DFT results

compound & space group & case & functional & remark & result \\
\hline
H-passivated Ge(111) & - & reaction SiH4(g) + H* → SiH3* + H2(g) (exchange with a surface group; the molecule's Si atom gives one of its own H atoms to the leaving group, and takes the surface's) at a surface Ge atom, surface supercell of 1.25 nm² & RPBE//r2SCAN+rVV10 & not checked against measurements & adsorption energy before reaction, E(adsorbed) − E(separated) 0.12 eV; energy of the separated products relative to the separated reactants -0.08 eV; reaction energy ΔE, separated reactants → adsorbed products (before desorption) -0.07 eV; energy cost of desorbing the gaseous product from the surface -0.01 eV \\
C dangling bond (backed by three C) near the interface of SiO2 on diamond(111) & - & 0.7 Å into the diamond from interface 1, total charge 0, reaction: C• + H2 → C-H + H & HSE06 & one path at one site in one model; not checked against measurements & E_a (forward) 0.60 eV; E_a,rev 0.58 eV; E_FS − E_IS 0.02 eV \\
Langmuir–Hinshelwood step cyclo[C(CH2CH3)(O)CCHCHCHCH](a) + O(a) → cyclo[C(CH2CH3)(O)CCCHCHCH](a) + OH(a) over Mo(321) & - & - & RPBE//rev-vdW-DF2 & not checked against measurements & energy change of the surface reaction, each species adsorbed on its own -0.11 eV \\
WOCl4 adsorbed on bare Si(100), with buckled dimers (p(2×2)) & - & coverage 0.85 per nm², intact & HSE06-D3//r2SCAN+rVV10 & the same calculation in r2SCAN+rVV10 missed its lab check; not fully relaxed; at best metastable, as a reacted form is lower in r2SCAN+rVV10 & ΔE_ads (negative means binding) -3.14 eV \\
amorphous SiO2 with a methylated surface, used as a model of SiOCH, having 2.8 Si-CH3 and 1.4 OH per square nanometer & - & reaction O-H* + SiMe(NMe2)3 → O-SiMe(NMe2)2* + HNMe2 (SiMe(NMe2)3 = tris(dimethylamino)(methyl)silane), supercell area of 1.45 nm² & HSE06-D3(BJ)//r2SCAN+rVV10 & r2SCAN+rVV10 missed its lab check on barriers; one patch of a glass that a learned potential made; the slab may have a lower form & barrier height measured from the adsorbed state 0.65 eV; apparent barrier (transition state vs. separated reactants) -0.30 eV \\
an O vacancy with added F near the interface of amorphous HfO2 on amorphous In2O3 & - & 6.5 Å into the amorphous In2O3 from interface 1 & r2SCAN & one site in one model; a lower structure may be missing; not checked against measurements & fluorine binding energy (positive when bound, relative to the free atom) for E_F at the top of the valence band of amorphous In2O3 4.27 eV; binding energy E_b referenced to an isolated F atom, positive for a bound state, for the Fermi level at the middle of the amorphous In2O3 band gap 4.84 eV; F binding energy with E_F at the conduction band edge of a-In2O3 (free-atom reference, positive = bound) 5.40 eV \\
4H-SiC (P63mc) with P on 6.25% of the C sites (3.0×10²¹ cm⁻³) & - & periodic array of neutral dopants, site beside 4 Si (hexagonal), at the undoped r2SCAN lattice, site symmetry 3m, no spin-orbit coupling & r2SCAN & not checked against measurements; another form is close in energy, and other methods may prefer it; its carriers are neither clearly free nor bound & shift caused by doping in the lowest of the levels split from the top of the valence band -0.421 eV; spectral weight of the lowest sublevel of the split valence band edge 31 %; E_v(doped) − E_v(undoped) for the second-lowest sublevel of the split edge 0.325 eV; VBM spectral weight (second split component from the bottom) 63 % \\
the reaction Al(CH3CH(CH2)CH3)Cl2* → AlCl2* + CH3CH(CH2)CH3* on Al/Ni-terminated NiAl(110) & - & - & r2SCAN+rVV10//rev-vdW-DF2 & the same calculation in rev-vdW-DF2 missed its lab check & E_TS − E_IS, with the adsorbed reactant as initial state 0.74 eV; E_TS − E(gas-phase reactant) -1.18 eV \\
amorphous InGaZnO4 with a low mass density of 4.75 g cm⁻³ & - & O atom (bonded to 1 In and 2 Ga at 1.84 to 2.08 Å), pristine structure from quench run 6 & r2SCAN with semicore states & such values missed their lab check; a learned potential made the glass & NQCC C_Q for ¹⁷O 5.72 MHz \\
polar orthorhombic ZrO2 (space group 29) with a cation-site Ti fraction of 6.25% & - & (111) film with ε_xx = ε_yy = -2% in the film plane, one Zr30Ti2O64 SQS supercell, all polar units switched together via the tetragonal phase & HSE06 on r2SCAN+rVV10 geometries & - & theoretical band-gap energy (at the transition state) 4.80 eV \\
a-HfO2 with an OH site density of 6.7 sites/nm² & - & reaction HfCl4 → HfCl3* + Cl* at a full inhibitor layer of butanethiol (bound by BuSH + OH* → C4H9S* + H2O; 3.3 per nm²), supercell area of 1.19 nm² & ωB97M-V//r2SCAN+rVV10 & not checked against measurements; one patch of a glass that a learned potential made & reaction energy from the separated reactants to the adsorbed products -1.09 eV \\
adlayer of CH on the Si termination of NiSi2(111) & - & A = 1.15 nm² & rev-vdW-DF2 & not checked against measurements & E_form per adsorbate (mean, 0.9 nm⁻², reference states CH4(g), H2(g)) 1.87 eV \\
Σ75 (7-51)[11-2] symmetric tilt grain boundary in CsCl-type RuAl & - & - & PBEsol + Landauer transport & the same calculation in r2SCAN missed its lab check on pure metals' clean boundaries; its magnetic state is unsure & spin-resolved specific resistance (spin up) 2.00 fΩ m²; specific resistance for spin-down electrons 2.00 fΩ m² \\
N3≡Si• dangling bond near the Si3N4/Al0.25Ga0.75N polar-face interfaces & - & 5.1 Å into the amorphous Si3N4 from interface 2, the N face, (000-1), of Al0.25Ga0.75N against Si3N4, total charge 0, reaction: Si• + HF → Si-F + H & r2SCAN & one path at one site in one model; a higher saddle may be missing; more than one step, with one saddle converged; not checked against measurements & E_a,rev 0.56 eV \\
the gas-phase dissociation Ta(iPr)F4 → Ta(iPr)F3 + F & - & - & B2GP-PLYP-D3(BJ)//ωB97X-D3(BJ) & not checked against measurements & 0 K bond dissociation energy 6.10 eV \\
the bcc W(110) / 45.8 O atoms per nm² / bcc W(110) junction & - & listed from the bottom up, close-packed rows parallel & r2SCAN & this method missed its lab check; an idealized interface; the parted faces rebuild; a small or negative work is unsure; it has moments that may be an artifact; a lower structure may exist & W_sep,min 0.11 J m-2 \\
3-layer WSe2 slab with the stacking sequence AbA-CaC-AbA & - & stacking written from the bottom layer up, anion sites capitalized, field D/ε0 applied normal to the layers, positive toward the top, no relaxation in the field, top vacuum referenced to bottom vacuum after subtracting the applied potential ramp & HSE06 on r2SCAN+rVV10 geometries & not checked against measurements & electrostatic potential difference at -2 V/nm (above minus below, excluding the applied field's own drop) -3300.7 mV; electrostatic potential difference at 0 V/nm (above minus below, excluding the applied field's own drop) 0.0 mV; electrostatic potential difference at 2 V/nm (above minus below, excluding the applied field's own drop) 3300.7 mV \\
cubic Y2O3 & Ia-3 & N on O's site, charge -1, C1 symmetry, atom: the defect's N, with 4 Y as neighbours & r2SCAN & - & Einstein frequency along the stiffest axis (all other atoms fixed) 602 cm-1; middle principal Einstein frequency of the atom with the rest of the lattice held fixed 491 cm-1; single-atom vibrational frequency in the softest direction with all other atoms frozen 457 cm-1 \\
pristine (0001) facet of α-phase Al2O3 & - & surface Al atom (bonded to 5 O; 1.5 Å below the adsorbate-free surface's top heavy atom) beside reacted SiMe3(OMe) (split into C3H9OSi (on Al and O) and CH3 (on Al)), coverage 0.73 × 10¹⁴ cm⁻² & PBEsol ΔSCF on r2SCAN+rVV10 geometries & its lab check passed, but had no case like this; its calibration, in a metal, may not carry over; other products may be lower & binding energy E_b of the aluminum 2p3/2 level with respect to the vacuum level of the surface without adsorbates (calibrated to one measured line) 78.71 eV \\
AlN(0001) with every outermost Al atom capped by NH2 or NH3 in a 3:1 ratio, after MoCl5 reacts at N-H* to give N-MoCl4* and HCl & - & reaction MoCl4* + H2 → MoHCl3* + HCl, cell footprint 1.00 nm², gas pressure set to 10 Pa & transition-state theory on HSE06-D3(BJ)//r2SCAN+rVV10 & not checked against measurements; the polar slab has an unscreened field; the precursor's own reaction is doubtful & log10(net TOF / s⁻¹) at 150 °C, without competing reactions -13.0; log10(net TOF / s⁻¹) at 250 °C, without competing reactions -9.9; log10(net TOF / s⁻¹) at 350 °C, without competing reactions -7.8; log10(net TOF / s⁻¹) at 450 °C, without competing reactions -6.3 \\
substitutional Cl at the Ru site 4.2 Å below the Ru/Si-terminated (110) surface of CsCl-type RuSi & - & - & RPBE on rescaled rev-vdW-DF2 geometries & the same calculation in rev-vdW-DF2 missed its lab check on pure metals & Cl_Ru defect formation energy with chemical potentials fixed by gas-phase HCl minus ½ H2 for Cl and the elemental solid for Ru 6.68 eV \\
MoAl5 & P6322, No. 182 & after r2SCAN structural relaxation & PBEsol & - & resistivity–mean free path product for transport along a, constant-λ approximation 23.7 ×10⁻¹⁶ Ω m²; ρ₀λ product along c (constant mean free path approximation) 29.6 ×10⁻¹⁶ Ω m²; resistivity × mean free path (constant MFP, based on direction-averaged conductivity) 25.4 ×10⁻¹⁶ Ω m² \\
the reaction Al(C2H5)(acac)* → Al(acac)* + C2H5* on Al-terminated θ-CuAl2(001) & - & acac: acetylacetonate & rev-vdW-DF2 & this method missed its lab check & E_TS − E_IS, with the adsorbed reactant as initial state 1.18 eV \\
amorphous In-Ga-Zn-O (In:Ga:Zn = 3:1:2) & - & O atom (neighbours Ga at 1.87 Å (which has 4 O), In at 2.17 Å (5 O), In at 2.17 Å (5 O); 2.91 Å from the defect) at an O vacancy (charge +2; the missing O was bonded to 1 In, 1 Ga and 2 Zn; nearest metals Zn at 2.3 Å, In at 2.7 Å, Zn at 2.7 Å, Ga at 2.9 Å and Ga at 3.3 Å), broadening of 1 eV, energy axis shifted so the ZnO peak matches experiment & r2SCAN with a full core hole & such values missed their lab check; a learned potential made the glass & O K-edge XANES onset energy at σ = 0.25 Mb 531.65 eV; O K-edge absorption centroid position in the 528–548 eV window 538.25 eV; O K-edge XANES peak energy (peak 1 of 2) 534.1 eV; photon energy of O K-edge absorption peak 2 of 2 537.8 eV \\
zinc-blende InP & F-43m & Be on In's site, in the growth that favours it most, with chemical potentials relative to the elements of -0.22 eV for Be and -0.22 eV for In & r2SCAN+rVV10 with HSE06 band edges & not checked against measurements & formation energy in the +1 charge state with the Fermi level at the valence band maximum 1.98 eV; formation energy in the -1 charge state with the Fermi level at the valence band maximum 1.30 eV; defect formation energy at mid-gap 0.59 eV \\
amorphous In-Ga-Zn-O (In:Ga:Zn = 5:1:6) & - & O atom (bonded to 4 In; 3.92 Å from the defect) at an O vacancy holding one H (charge -1; as H on metal; the missing O was bonded to 2 In and 2 Zn; nearest metals Zn at 1.9 Å, In at 2.1 Å, In at 2.1 Å, Zn at 2.5 Å and In at 3.2 Å) & HSE06 on r2SCAN geometries & such values missed their lab check; a learned potential made the glass; it may ionize in a larger cell; metals trap two of the electrons, and in HSE06 such forms are almost never as stable as charge +1 & NQCC C_Q for ¹⁷O -1.75 MHz \\
β-silicon nitride & - & antisite nitrogen on the silicon sublattice, spin state with total moment 1 μB for defect charge +2 and 0 μB for defect charge +1 & HISS & a lower electronic state was found; one vibration describes it poorly; from an extrapolated curve; such barriers missed their lab check, and real ones can be far lower & Marcus barrier height for hole trapping at the defect with charge +1 0.17 eV \\
molybdenum disilicide & I4/mmm, No. 139 & tungsten diffusion by exchange with a vacancy, occupying the Mo lattice site, associated with a missing Mo atom & optB86b-vdW on r2SCAN geometries & not checked against measurements; may not be converged with the cell's size; a structure wasn't relaxed in its final electronic state & solute–vacancy binding energy (positive = attractive) 0.04 eV \\
Si-terminated bare CoSi2(111) surface (outermost trilayer Si-Co-Si) & - & Cl atom (bonded to Si and Co of the surface; one of 2 alike) of reacted SiCl4 (split into Cl2Si (on Co) and 2 × Cl (on Co and Si)), coverage 0.91 × 10¹⁴ cm⁻² & r2SCAN ΔSCF on r2SCAN+rVV10 geometries & not checked against measurements; other products may be lower & Cl 2p3/2 core-level shift (CLS) from Cl bound to Si in gas-phase SiCl4 after conversion to the vacuum scale by adding the adsorbate-free surface's work function -2.69 eV; initial-state contribution to the chlorine 2p3/2 chemical shift from chlorine bonded to silicon in SiCl4 vapour, corrected by adding the adsorbate-free substrate's work function 0.56 eV; final-state contribution to the Cl 2p3/2 core-level shift relative to Cl bonded to Si in gas-phase SiCl4, with the work function of the adsorbate-free surface added -3.25 eV \\
anatase (titanium dioxide) & - & copper interstitial & HSE06 & - & r_min(Cu–O), charge state q = +3 1.80 Å; r_min(Cu–O), charge state q = +2 1.90 Å; r_min(Cu–O), charge state q = +1 2.00 Å \\
polar orthorhombic HfO2 (space group 29) with a cation-site Te fraction of 6.25% & - & unstressed, disorder represented by a single Hf30Te2O64 quasirandom cell & LDA & - & one third of the trace of the static dielectric tensor at fixed strain 22.6; static dielectric constant for E ∥ a (long axis), clamped cell 20.9; constant-strain static dielectric constant, b-axis component 24.9; ε_cc(0) at fixed strain, c being the polar axis 21.9 \\
heavily selenium-doped ZnO (P63mc, 2.78% of the oxygen replaced, 1.2×10²¹ dopant atoms/cm³) & - & periodic dopants in charge state q = 0, undoped lattice parameters from r2SCAN, w/o SOC & LAK on r2SCAN geometries & not checked against measurements & ΔE_VBM (doped minus undoped, host cores aligned) 0.221 eV; band-unfolding weight of the VBM state 51 %; selenium character of the valence band edge 18 %; ΔE_CBM (doped minus undoped, host cores aligned) 0.102 eV; spectral weight retained by the conduction band edge 96 %; selenium character of the conduction band edge 1.3 % \\